First-principles data

Q: What does r2SCAN+rVV10 give for rhombohedral ScSbCl6 in R3?
A: The theoretical band gap is 3.5 eV.